Computed values

Formula; System; Functional; Remark; Segregation energy at the most stable site, relative to an interstitial site in bulk NiSi (negative = favourable) [eV]
H_i at the (111) twin boundary in MnP-type NiSi; solute concentration at the boundary of 1 atom/1.14 nm²; RPBE; not checked against measurements; -0.71
interstitial C at the coincidence interface of Pnma NiSi(010) with two sheets of graphene; 1.13 nm² per solute atom, 4:21 coincidence of surface unit cells, 12.6° in-plane rotation, strain in graphene of 2.4% and 1%; rev-vdW-DF2; "not checked against measurements; an idealized interface, with no sites tried inside the graphene"; -2.31
interstitial C at the coincidence interface of Pnma NiSi(010) with Ta-terminated WC-type TaN(0001); solute coverage 1 atom per 1.42 nm², 5:19 coincidence cell, 7.4° rotation, TaN strained 3.5% and -3%; r²SCAN; "not checked against measurements; an idealized interface, with no sites tried inside the TaN"; -2.39